InAl4P5(11-20) surface (space group R3m, No. 160), 3.9 Å film
functional: PBEsol
avg. NN distance r_NN: 2.317 Å
geometric slab thickness excluding atomic radii: 2.715 Å
minimum atomic pair distance r_min: 2.292 Å

Ti3Cr2N5(100) surface (space group C2/m, No. 12), 4.2 Å film
functional: PBEsol
avg. NN distance r_NN: 1.859 Å
geometric slab thickness excluding atomic radii: 3.260 Å
minimum atomic pair distance r_min: 1.760 Å

Pb2SeTe(11-20) surface (space group R-3m, No. 166), 4.4 Å film
functional: PBEsol
avg. NN distance r_NN: 2.866 Å
geometric slab thickness excluding atomic radii: 2.327 Å
minimum atomic pair distance r_min: 2.816 Å

TiSi2-type titanium digermanide(100) surface, 6.2 Å film
functional: LDA
avg. NN distance r_NN: 2.518 Å
geometric slab thickness excluding atomic radii: 5.000 Å
minimum atomic pair distance r_min: 2.482 Å